DFT results

Calculations on SrIn2As2 [P63/mmc] with r2SCAN yield a lowest antisite pair formation energy of 3.03 eV.

With r2SCAN, we obtain for Sc2GeSe [I41/amd] (elements: metals) (remark: another defect is cheaper) a lowest antisite pair formation energy of 7.93 eV.